Simulation summary

| Compound | Symmetry | Theory | Computed band gap [eV] |
|---|---|---|---|
| yttrium aluminum tin silicide Y2Al2SnSi | Amm2 | r2SCAN meta-GGA | 0.0 |